{"compound": "fluorinated monoclinic HfO2(-111), with 18.3 F per nm²", "system": "N atom (bonded to H, C and Si; one of 2 alike) of intact adsorbed SiH2(NHtBu)2, coverage 0.76 per nm²", "method": "r²SCAN ΔSCF on r²SCAN+rVV10 geometries", "remark": "not checked against measurements; the surface is metastable, as it has a lower form; a bond of the surface opens", "core-level N 1s binding-energy shift (relative to N bonded to H, C and Si in gaseous SiH2(NHtBu)2) [eV]": 0.10, "initial-state part of the N 1s shift (relative to N bonded to H, C and Si in gaseous SiH2(NHtBu)2) [eV]": 1.12, "final-state (screening) part of the N 1s shift (relative to N bonded to H, C and Si in gaseous SiH2(NHtBu)2) [eV]": -1.02}